## Cs2LiMnO4 (Cmc21)
r²SCAN results
largest single-site spin moment (m_max): 1.548 μB